DFT results

Crystal	Space group	Theory	Mean atomic volume [Å³/atom]
RuInGa2	P21/c	r²SCAN+rVV10	18.9